{"compound": "YAl2InN4", "space_group": "Cmmm", "method": "revTPSS", "remark": "doubtful: the cell and its end members may not have kept one structure", "mixing energy relative to YAl₃N₄ and YIn₃N₄ in the Cmmm structure [meV atom⁻¹]": 208.3}